amorphous La2Si2O7, La vacancy by DFT-HSE06 (remark: this method missed its lab check; a learned potential made the glass; only 2 of 6 sites gave a value) => standard deviation over sites of the vertical level above valence band (charge -3 to -2) 0.14 eV
amorphous La85Al15 oxide by r²SCAN+rVV10 (remark: a learned potential made the glass) => Cahill-Pohl minimum thermal conductivity at 300 K 0.71 W/(m K), Cahill-Pohl minimum thermal conductivity at high temperature 0.76 W/(m K), longitudinal speed of sound 4.42 km/s, transverse speed of sound 2.24 km/s